DFT results

| Crystal | System | Functional | Conduction band minimum below the vacuum level [eV] | experimental value |
|---|---|---|---|---|
| rock-salt lead(II) telluride | (0 0 1) slab, 9.8 Å film | r2SCAN+rVV10 | 3.7 | PbTe (cubic, Fm-3m): electron affinity 4.6 eV (298 K) |